Crystal; Space group; Case; Method; Remark; Result
Ta2Cr2C3; R-3m; (0001) surface; DFT-r2SCAN; on (0001), next to Cr; "Ea(H2O* dissociation, r2SCAN) 0.29 eV; energy of the H2O dissociation transition state with the r2SCAN functional -0.074 eV; adsorption energy ΔE_ads of H2O dissociated into neighboring fragments, calculated with r2SCAN -2.64 eV"
NbRuB3; Cmcm; (100) surface plane; DFT-r2SCAN; on (100), O next to Nb, H to Ru; "Ea(H2O* dissociation, r2SCAN) 0.22 eV; energy of the H2O dissociation transition state with the r2SCAN functional -0.709 eV; adsorption energy ΔE_ads of H2O dissociated into neighboring fragments, calculated with r2SCAN -2.84 eV"
Ni7Si; Fm-3m; (111) surface plane; DFT-r2SCAN; on the Ni side of (111), next to Ni; "Ea(H2O* dissociation, r2SCAN) 0.89 eV; ΔE‡_diss from H2O(g) (r²SCAN) 0.49 eV; adsorption energy ΔE_ads of H2O dissociated into neighboring fragments, calculated with r2SCAN -0.75 eV; energy of the H2O dissociation transition state with the r2SCAN functional 0.491 eV"
Ti3SbN; Cmcm; (130) surface; DFT-r2SCAN; on (130), next to Ti; "Ea(H2O* dissociation, r2SCAN) 0.26 eV; adsorption energy ΔE_ads of H2O dissociated into neighboring fragments, calculated with r2SCAN -2.29 eV; energy of the H2O dissociation transition state with the r2SCAN functional -0.53 eV"
Ta3In; Pm-3n; (110) surface plane; DFT-r2SCAN; on (110), nearest to Ta; "Ea(H2O* dissociation, r2SCAN) 0.33 eV; energy of the H2O dissociation transition state with the r2SCAN functional -0.869 eV"
MnFeGa; Pnma; (210) surface plane; DFT-r2SCAN; on (210), O next to Mn, H to Fe; "Ea(H2O* dissociation, r2SCAN) 0.56 eV; ΔE‡_diss from H2O(g) (r²SCAN) 0.03 eV; energy of the H2O dissociation transition state with the r2SCAN functional 0.028 eV"
V5Se4; C2/m; (20-1) surface; DFT-r2SCAN; on (20−1), O next to V, H to Se; "Ea(H2O* dissociation, r2SCAN) 2.36 eV; ΔE‡_diss from H2O(g) (r²SCAN) 1.50 eV; adsorption energy ΔE_ads of H2O dissociated into neighboring fragments, calculated with r2SCAN 1.25 eV; energy of the H2O dissociation transition state with the r2SCAN functional 1.502 eV"
Zr4BN2; C2/m; (31-1) surface plane; DFT-r2SCAN; on (31−1), O next to Zr, H to B and Zr; "Ea(H2O* dissociation, r2SCAN) 0.28 eV; energy of the H2O dissociation transition state with the r2SCAN functional -0.579 eV; adsorption energy ΔE_ads of H2O dissociated into neighboring fragments, calculated with r2SCAN -2.64 eV"
ScIn2; Cmmm; (010) surface; DFT-r2SCAN; on (010), O next to Sc, H to In and Sc; "Ea(H2O* dissociation, r2SCAN) 0.79 eV; energy of the H2O dissociation transition state with the r2SCAN functional -0.11 eV"
Pd5Sn2; P4/mmm; (112) surface plane; DFT-r2SCAN; on (112), nearest to Pd; "Ea(H2O* dissociation, r2SCAN) 1.18 eV; ΔE‡_diss from H2O(g) (r²SCAN) 0.78 eV; adsorption energy ΔE_ads of H2O dissociated into neighboring fragments, calculated with r2SCAN 0.38 eV; energy of the H2O dissociation transition state with the r2SCAN functional 0.777 eV"
HfIn; P4/mmm; (101) surface plane; DFT-r2SCAN; on (101), next to Hf; "Ea(H2O* dissociation, r2SCAN) 0.42 eV; adsorption energy ΔE_ads of H2O dissociated into neighboring fragments, calculated with r2SCAN -2.49 eV; energy of the H2O dissociation transition state with the r2SCAN functional -0.395 eV"
Zr4CN; I41md; (100) surface plane; DFT-r2SCAN; on (100), next to Zr; "Ea(H2O* dissociation, r2SCAN) 0.05 eV; adsorption energy ΔE_ads of H2O dissociated into neighboring fragments, calculated with r2SCAN -3.59 eV; energy of the H2O dissociation transition state with the r2SCAN functional -1.103 eV"
Mn6CoRu; Cmmm; (221) surface plane; DFT-r2SCAN; on (221), O next to Mn, H to Co and Mn; "Ea(H2O* dissociation, r2SCAN) 0.54 eV; ΔE‡_diss from H2O(g) (r²SCAN) 0.01 eV; adsorption energy ΔE_ads of H2O dissociated into neighboring fragments, calculated with r2SCAN -2.27 eV; energy of the H2O dissociation transition state with the r2SCAN functional 0.006 eV"
ZrIn; P4/mmm; (101) surface plane; DFT-r2SCAN; on (101), O next to Zr, H to In and Zr; "Ea(H2O* dissociation, r2SCAN) 0.40 eV; adsorption energy ΔE_ads of H2O dissociated into neighboring fragments, calculated with r2SCAN -1.83 eV; energy of the H2O dissociation transition state with the r2SCAN functional -0.404 eV"
Sc4AsTe3; Cmmm; (201) surface plane; DFT-r2SCAN; on (201), O next to Sc, H to As and Sc; "Ea(H2O* dissociation, r2SCAN) 0.83 eV; energy of the H2O dissociation transition state with the r2SCAN functional -0.013 eV"
Li3Cu8; P-1; (012) surface plane; DFT-r2SCAN; on (012), O next to Cu and Li, H to Cu; "Ea(H2O* dissociation, r2SCAN) 0.78 eV; ΔE‡_diss from H2O(g) (r²SCAN) 0.11 eV; adsorption energy ΔE_ads of H2O dissociated into neighboring fragments, calculated with r2SCAN -1.48 eV; energy of the H2O dissociation transition state with the r2SCAN functional 0.114 eV"
Ti3Rh5; Pbam; (201) surface plane; DFT-r2SCAN; on (201), O next to Ti, H to Rh and Ti; "Ea(H2O* dissociation, r2SCAN) 0.32 eV; energy of the H2O dissociation transition state with the r2SCAN functional -0.686 eV"
hexagonal Mn3Ge; P63/mmc; (10-10) surface plane; DFT-r2SCAN; on (10−10), next to Mn; "Ea(H2O* dissociation, r2SCAN) 0.75 eV; ΔE‡_diss from H2O(g) (r²SCAN) 0.12 eV; adsorption energy ΔE_ads of H2O dissociated into neighboring fragments, calculated with r2SCAN -0.82 eV; energy of the H2O dissociation transition state with the r2SCAN functional 0.119 eV"
MnCo5Ge3; P63/mcm; (10-10) surface plane; DFT-r2SCAN; on the second side of (10−10), next to Co; "Ea(H2O* dissociation, r2SCAN) 1.10 eV; ΔE‡_diss from H2O(g) (r²SCAN) 0.62 eV; adsorption energy ΔE_ads of H2O dissociated into neighboring fragments, calculated with r2SCAN 0.05 eV; energy of the H2O dissociation transition state with the r2SCAN functional 0.615 eV"
CaHfIr; P4/nmm; (001) surface plane; DFT-r2SCAN; on (001), O next to Ca, H to Ca and Ir; "Ea(H2O* dissociation, r2SCAN) 0.01 eV; energy of the H2O dissociation transition state with the r2SCAN functional -0.823 eV"
NbPtSi; Pnma; (112) surface plane; DFT-r2SCAN; on (112), O next to Nb, H to Pt; "Ea(H2O* dissociation, r2SCAN) 0.48 eV; energy of the H2O dissociation transition state with the r2SCAN functional -0.524 eV"
Ti3W2Re3; Immm; (001) surface plane; DFT-r2SCAN; on the first side of (001), O next to Re and Ti, H to Ti; "Ea(H2O* dissociation, r2SCAN) 0.16 eV; energy of the H2O dissociation transition state with the r2SCAN functional -0.482 eV"
CdIn2GeAs4; I-42m; (102) surface plane; DFT-r2SCAN; on (102), O next to In, H to As; "Ea(H2O* dissociation, r2SCAN) 0.72 eV; adsorption energy ΔE_ads of H2O dissociated into neighboring fragments, calculated with r2SCAN -0.28 eV; energy of the H2O dissociation transition state with the r2SCAN functional -0.079 eV"
Ni4SnGe3; P21/m; (001) surface plane; DFT-r2SCAN; on the Ge side of (001), nearest to Ge and Ni; "Ea(H2O* dissociation, r2SCAN) 1.05 eV; ΔE‡_diss from H2O(g) (r²SCAN) 0.56 eV; adsorption energy ΔE_ads of H2O dissociated into neighboring fragments, calculated with r2SCAN -0.58 eV; energy of the H2O dissociation transition state with the r2SCAN functional 0.555 eV"
Ni5Rh4; I4/mmm; (301) surface; DFT-r2SCAN; on (301), O next to Ni and Rh, H to Rh; "Ea(H2O* dissociation, r2SCAN) 0.88 eV; ΔE‡_diss from H2O(g) (r²SCAN) 0.38 eV; energy of the H2O dissociation transition state with the r2SCAN functional 0.379 eV"
Hf3Rh4Si4; Immm; (121) surface plane; DFT-r2SCAN; on (121), O next to Hf, H to Hf and Rh; "Ea(H2O* dissociation, r2SCAN) 0.30 eV; energy of the H2O dissociation transition state with the r2SCAN functional -0.81 eV; adsorption energy ΔE_ads of H2O dissociated into neighboring fragments, calculated with r2SCAN -2.16 eV"
Ta2Nb2C3; C2/m; (31-1) surface plane; DFT-r2SCAN; on (31−1), O nearest to Nb and Ta, H to Ta; "Ea(H2O* dissociation, r2SCAN) 0.53 eV; energy of the H2O dissociation transition state with the r2SCAN functional -0.161 eV"
L10 NiPt; P4/mmm; (101) surface; DFT-r2SCAN; on (101), O next to Ni, H to Pt; "Ea(H2O* dissociation, r2SCAN) 0.83 eV; ΔE‡_diss from H2O(g) (r²SCAN) 0.32 eV; energy of the H2O dissociation transition state with the r2SCAN functional 0.323 eV"
Mn5FeCo6; Cmmm; (010) surface plane; DFT-r2SCAN; on the MnFeCo2 side of (010), O next to Co and Mn, H to Co, Fe and Mn; "Ea(H2O* dissociation, r2SCAN) 0.58 eV; energy of the H2O dissociation transition state with the r2SCAN functional 0.081 eV"
B11 TiAu; P4/nmm; (001) surface plane; DFT-r2SCAN; on (001), O next to Ti, H to Au and Ti; "Ea(H2O* dissociation, r2SCAN) 1.05 eV; ΔE‡_diss from H2O(g) (r²SCAN) 0.77 eV; adsorption energy ΔE_ads of H2O dissociated into neighboring fragments, calculated with r2SCAN -0.64 eV; energy of the H2O dissociation transition state with the r2SCAN functional 0.766 eV"
bismuth copper oxytelluride; P4/nmm; (100) surface plane; DFT-r2SCAN; on (100), O next to Bi, H to O; "Ea(H2O* dissociation, r2SCAN) 0.38 eV; energy of the H2O dissociation transition state with the r2SCAN functional -0.151 eV; adsorption energy ΔE_ads of H2O dissociated into neighboring fragments, calculated with r2SCAN -0.29 eV"
Ti5VC4; C2/m; (100) surface plane; DFT-r2SCAN; on (100), O next to Ti, H to C and Ti; "Ea(H2O* dissociation, r2SCAN) 0.68 eV; energy of the H2O dissociation transition state with the r2SCAN functional -0.217 eV"